Simulation summary

r2SCAN+U predicts that Cu$_{3}$O$_{2}$ (space group No. 65) has a density of 4.74 g/cm³ and an energy above competing phases of 55 meV/atom.
In the lab, MnV2O6 (C2/m) shows a formation enthalpy of -477.9 kcal/mol (powder, 298.15 K, from the elements, solution calorimetry). r2SCAN+U gives brannerite-type manganese metavanadate (space group No. 12) a formation energy of -2.3 eV/atom.
r2SCAN+rVV10 gives BiSbS$_{3}$ (space group No. 160) a formation energy of -0.3 eV/atom.
DFT (r2SCAN) predicts that VRhGe (space group Pnma) has a magnetic moment of 0.0 μB/atom.
r2SCAN+rVV10, quasi-harmonic to first order predicts that gallium monoxide (GaO) (space group No. 58) has a mean Grüneisen parameter at 300 K by r2SCAN of 0.43 and a thermal pressure coefficient at 300 K by r2SCAN of 0.98 MPa/K.
DFT (r2SCAN) predicts that Mn$_{2}$Co$_{4}$B$_{3}$ (space group No. 51) has a density of 7.62 g/cm³, an energy above competing phases of 50 meV/atom, a cohesive energy of 5.15 eV/atom and a states at Fermi level of 0.54 per eV per atom.
DFT (r2SCAN) gives Ga$_{5}$Ge$_{2}$ (space group No. 62) a formation energy of 0.0 eV/atom.
r2SCAN+rVV10 gives Ti$_{2}$VTeSe$_{4}$ (space group No. 1) a density of 5.68 g/cm³, an energy above competing phases of 26 meV/atom, a cohesive energy of 4.66 eV/atom and a states at Fermi level of 0.22 per eV per atom.